Calculated properties

In4Bi3 in I-43d by r²SCAN+rVV10, from the Fermi surface => mean free-carrier plasma frequency ω_pl 4.48 eV
In7Se2S7 in C2/m by r²SCAN+rVV10, from the Fermi surface => mean free-carrier plasma frequency ω_pl 3.04 eV
SnThN in #129 by r²SCAN+rVV10, from the Fermi surface => mean free-carrier plasma frequency ω_pl 4.52 eV
HfSc₃N₄ in #221 by r²SCAN, from the Fermi surface => mean free-carrier plasma frequency ω_pl 5.07 eV